Calculated properties

monoclinic PtV2P2Br2 [C2/m], +1% [100] uniaxial strain by SevenNet-l3i5 (machine-learned potential) -> E(ε) − E(0) 0.446 meV per atom, longitudinal stress in uniaxial tension (+) or compression (−) 0.715 GPa